| compound | space group | system | functional | remark | result |
|---|---|---|---|---|---|
| O_N substitution in the TiN(001)/amorphous HfO2/TiN(001) sandwich | - | outermost electrode layer at interface 1, site coordinated by 5 Ti, 8.6×10¹³ cm⁻² | r2SCAN | one site in one model; only its sign was checked against measurements | shift of the electron barrier (positive if the effective work function rises) -0.04 eV |
| an extra Mg atom in fluorosilicate glass (SiOF) with 7% F | - | charge +2, Fermi level at mid-gap, mean over cells' lowest sites | r2SCAN | not checked against measurements; the glass is a bond-switching model | solution energy (against bulk Mg) -0.04 eV; solution energy (against a free Mg atom) -1.75 eV |
| gas-phase formation of SiF3CH2CH3 and Zn(C2H5)F from SiF4 and Zn(C2H5)2 via ligand exchange | - | - | transition-state theory with Eckart tunneling on PW6B95-D3(BJ)//ωB97X-D3(BJ) | not checked against measurements | log10 of the rate constant in cm³ molecule⁻¹ s⁻¹ (100 °C, high-pressure limit) -25.0; log10 of the rate constant in cm³ molecule⁻¹ s⁻¹ (200 °C, high-pressure limit) -22.8; log10 of the rate constant in cm³ molecule⁻¹ s⁻¹ (300 °C, high-pressure limit) -21.4; log10 of the rate constant in cm³ molecule⁻¹ s⁻¹ (400 °C, high-pressure limit) -20.4 |
| single Ca adatom on a free-standing pristine InSe monolayer | - | - | HSE06+rVV10 on r2SCAN+rVV10 geometries | not checked against measurements; may not be converged | barrier to pass through the sheet from its deepest site 2.16 eV |
| gas-phase reaction MoOF4 + Si(OSiH3)3 → MoOF3 + SiF(OSiH3)3 | - | second reactant: a molecular model of an E′ centre, which is a threefold Si with an unpaired electron; surface modeled: silica | ωB97X-D3(BJ) | - | Hirshfeld charge on the Mo in the first product 1.05 e; Si-F distance (new bond in the second product) 1.58 Å; Si-F Mayer bond order (new bond in the second product) 1.22; Hirshfeld charge on the Si at the reaction site in the second product 0.63 e |
| aqueous cleavage of the Si-N bond of Si(OH)3-NH2 (a cluster model of silicon nitride) by water (helped by NH4⁺) | - | 3 additional explicit H₂O, etchant at 1 mol L⁻¹, associative reaction path | r2SCAN-D4/SMD//B3LYP-D4 | this method missed its lab check | Gibbs energy of the reactant complex relative to the separated reactants (25 °C) 11.1 kJ/mol; Gibbs energy of the first transition state relative to the separated reactants (Si-O forms and H transfer, 25 °C) 21.1 kJ/mol; Gibbs energy of the first intermediate relative to the separated reactants (adduct, 25 °C) 18.4 kJ/mol; Gibbs energy of the second transition state relative to the separated reactants (2 H transfers, 25 °C) 8.7 kJ/mol; Gibbs energy of the second intermediate relative to the separated reactants (adduct, 25 °C) -12.0 kJ/mol; Gibbs energy of the third transition state relative to the separated reactants (Si-N breaks, 25 °C) 2.9 kJ/mol |
| Ir(CH2CHCH2)(CO)2(ads) → Ir(CH2CHCH2)(CO)(ads) + CO(ads) on mixed-terminated (Al/Ir) IrAl(110) | - | - | optB88-vdW//rev-vdW-DF2 | the same calculation in rev-vdW-DF2 missed its lab check | activation barrier from the adsorbed reactant 0.24 eV |
| clean (010) face of orthorhombic NiSi (Pnma, shortest axis b) | - | N atom (bonded to 3 C and Al) of intact adsorbed AlH3(NMe3), surface coverage 0.89 nm⁻² | PBEsol ΔSCF on r2SCAN+rVV10 geometries | its lab check passed, but had no case like this; the thin slab distorts; the surface is metastable, as it has a lower form; at best metastable, as a reacted form is lower; the hole is probably overscreened in this small cell | core-level N 1s binding energy (from the Fermi level, calibrated to one measured line) 402.13 eV |
| RuO4/Al-terminated RuAl(100) with an Ru precoverage of 22.3 nm⁻² | - | in-plane cell area 1.07 nm² | optB88-vdW//rev-vdW-DF2 | the same calculation in rev-vdW-DF2 missed its lab check on clean surfaces; the program warned about an electronic state; it may split as it lands; the surface itself rearranges; the layer is metastable | change in adsorption energy from the clean surface (positive if weaker) -0.06 eV |
| Ta_Nb defect 2.2 Å below the Nb(110) surface | - | - | r2SCAN+rVV10 on rescaled rev-vdW-DF2 geometries | the same calculation in rev-vdW-DF2 missed its lab check on pure metals | substitution energy (Ta taken from solid Ta, Nb returned to solid Nb) -0.05 eV; segregation energy (from the like site 4.6 Å deep, negative if this site is favored) -0.02 eV |
| wurtzite-structure AlN with 4.17% of its cation sites occupied by B | - | (0001) film, -1% biaxial strain, one Al46B2N48 SQS | r2SCAN | not checked against measurements | longitudinal sound speed along c at open circuit 11.47 km/s |
| dissociative electron attachment to gas-phase Ni(OH)2 producing Ni(OH)⁻ and OH | - | - | CCSD(T)//ωB97X-D3(BJ) | not checked against measurements; a ground state's spin is unsure | thermochemical threshold energy at 0 K 3.14 eV |
| CO* → C* + O* on the Al-terminated (110) surface of Al3Ta | - | - | harmonic transition-state theory on RPBE//rev-vdW-DF2 | - | log10 of the forward rate constant in s⁻¹ (200 °C) 0.7; log10 of the forward rate constant in s⁻¹ (300 °C) 2.7; log10 of the forward rate constant in s⁻¹ (400 °C) 4.0; log10 of the backward rate constant in s⁻¹ (300 °C, per site at unit coverages) 0.2; log10 of the reaction probability per collision from the gas (300 °C) -9.2 |
| beta-trisilicon tetranitride | - | Os substituting for Si (OsSi), most stable configuration of each charge state | r2SCAN | not checked against measurements | relaxation volume (charge +1, Fermi level at the valence band top) 7.1 Å³; relaxation volume (charge +1, Fermi level at the conduction band bottom) 9.4 Å³ |
| amorphous multicomponent oxide with In, Ga and Zn cations in a mole ratio of 10:1:1 | - | O atom (bonded to 3 In and 1 Ga; 3.71 Å from the defect) at an O vacancy holding two H (charge 0; as two H on metals; the missing O was bonded to 3 In; nearest metals In at 1.7 Å, In at 2.3 Å, In at 2.3 Å, In at 3.1 Å and In at 3.6 Å) | r2SCAN | such values missed their lab check; a learned potential made the glass | quadrupole coupling C_Q of ¹⁷O 2.11 MHz; field-gradient asymmetry η 0.68 |
| amorphous In-Ga-Zn oxide (In:Ga:Zn = 3:1:2) | - | O atom (bonded to 1 In, 1 Ga and 1 Zn; 3.71 Å from the defect) at interstitial H (charge +1; as a hydroxyl; nearest metals Zn at 2.5 Å, In at 2.7 Å, Ga at 2.8 Å, Ga at 3.0 Å and In at 3.1 Å) | HSE06 on r2SCAN geometries | such values missed their lab check; a learned potential made the glass; the structure isn't a minimum in HSE06 | quadrupole coupling C_Q of ¹⁷O 5.77 MHz |
| hydroxylated monoclinic ZrO2(-111), with 4.5 bridging OH per nm² | - | Zr atom (in C9H17N2Zr; bonded to 2 N and 5 C, and to 2 O of the surface) of the adsorbed product of the step O-H* + ZrCp(NMe2)3 → O-Zr(C5H5)(NMe2)2* + HNMe2, coverage 0.75 per nm² | HSE06 ΔSCF on r2SCAN+rVV10 geometries | its lab check passed, but had no case like this; its calibration, in a metal, may not carry over; the product may have lower forms; less sure for a transition metal in a compound | core-level Zr 3d5/2 binding energy (from the vacuum level of the adsorbate-free surface, calibrated to one measured line) 185.63 eV |
| bixbyite In2O3 | Ia-3 | Re on In's site, on the 24d site with 6 O neighbours at a mean 2.19 Å | r2SCAN | - | Bader charge of the Re atom (defect charge +4) 3.05 e; Bader charge of the Re atom (defect charge +3) 2.82 e; Bader charge of the Re atom (defect charge +2) 2.55 e |
| Mo(CO)6 adsorbed on H-terminated Ge(100)-(2×1) with one H per dimer atom | - | molecularly adsorbed at 0.78 per nm² | RPBE-D3//r2SCAN+rVV10 | not checked against measurements | adsorption energy (negative if bound) -0.43 eV |
| gaseous CrCl3 | - | name: chromium trichloride | ωB97M-V//ωB97X-D3(BJ) | spin-contaminated | Cr 3d share of the orbital emptied by vertical ionization 56 %; Cl 3p share of the orbital emptied by vertical ionization 41 %; root-mean-square radius of the orbital emptied by vertical ionization 1.5 Å |
| the reaction HCOOH* → HCO* + OH* on Mo(110) precovered with 5.3 Br per nm² | - | 1.12 nm² cell | harmonic transition-state theory on optB88-vdW//rev-vdW-DF2 | the same calculation in rev-vdW-DF2 missed its lab check on clean surfaces' barriers; the layer rearranges into a higher form than its reference, and a lower one may exist | log10 of the forward rate constant in s⁻¹ (200 °C) 10.8; log10 of the forward rate constant in s⁻¹ (300 °C) 11.2; log10 of the forward rate constant in s⁻¹ (400 °C) 11.5; log10 of the backward rate constant in s⁻¹ (300 °C, per site at unit coverages) -1.8 |
| BeO | P63mc | slip by 1/3[-12-10] on (10-10), between atomic planes 1.55 Å apart, under 2% compressive biaxial strain in the plane | r2SCAN | not checked against measurements | unstable stacking fault energy (relaxed only along the normal) 2598 mJ/m²; fraction of the slip at the energy's maximum (relaxed only along the normal) 0.5; greatest restoring stress (relaxed only along the normal) 33.15 GPa |
| Si(100)-(2×1) with coadsorbed NH2 and H (one pair per dimer, all NH2 along one edge of the dimer row) | - | band of the scissor of NH2 bonded to Si (4 modes per cell) at the reacting site before the step N-H* + MoO2Cl2 → N-MoO2Cl* + HCl, in-plane cell area of 1.2 nm² | PBEsol | - | harmonic wavenumber (intensity-weighted mean) 1501 cm-1 |
| C1 (CaF2-type) CoSi2 with Mn substituted on Co sites at the Σ11 (113)[1-10] symmetric tilt grain boundary | - | area per solute atom of 0.94 nm² | RPBE | not checked against measurements; the fracture surfaces are metastable | Rice-Wang change in the work of separation per solute atom (negative if embrittling) (solute at its most stable site on either fracture surface) -0.31 eV |